When polar orthorhombic (Pca21) ZrO2 with Ce on 6.25% of the cation sites ((111) film at +1% biaxial strain, one quasi-random Zr30Ce2O64 cell, uniform polarization reversal with the polar and spacer layers swapping roles) is calculated with HSE06 on r2SCAN+rVV10 geometries, the calculated bandgap energy (at the transition state) is 4.11 eV. We ran optB86b-vdW on an antiparallel ZnBr₂/HfSe₂ heterobilayer (CdI₂-type ZnBr₂ on top) in AbC AcB stacking (sites lettered from the bottom, anions in capitals, strained to a common lattice) (remark: not checked against measurements) and found that its calculated bandgap energy is 0.50 eV. We ran rev-vdW-DF2 on a bilayer of GaSe-type GaInSe2 (Se-Ga-In-Se from the bottom) on ZrSe2 in AbC BccB stacking (sites lettered from the bottom, anions in capitals, strained to a common lattice) (remark: not checked against measurements) and found that its calculated bandgap energy is 0.56 eV. We ran r2SCAN+rVV10 on polar orthorhombic (Pca21) HfO2 with Sn on 6.25% of the cation sites ((001) film at 0% biaxial strain, one quasi-random Hf30Sn2O64 cell) (remark: not checked against measurements) and found that its calculated bandgap energy (counting any defect levels) is 4.47 eV.